Computed values

crystal & system & method & remark & vibrational zero-point term in the activation Gibbs energy at T = 25 °C [kJ/mol] & ΔH$_{therm}$ contribution to ΔG‡(25 °C) [kJ/mol] \\
\hline
aqueous cleavage of the Si-O bond of Si(OH)-O at a corner of the cube Si8O12, whose other corners bear H (a cluster model of SiO2) by HF2⁻ & 3 further explicit waters, etchant at 1 mol/L, associative path & ωB97M-V/SMD//B3LYP-D4 & this method missed its lab check & 11.9 & -0.3 \\